Compound & System & Theory & Remark & (+1/0) charge transition level above the Si VBM [eV] & (0/-1) charge transition level above the Si VBM [eV] \\
\hline
SiO2 on a Si(110) substrate & Si dangling bond (backed by three Si, a centre of the Pb family) near the interface, 1.0 Å deep in Si, measured from interface 1 & HISS & one site in one model; the same calculation in HSE06 failed its lab check & 0.15 & 1.26 \\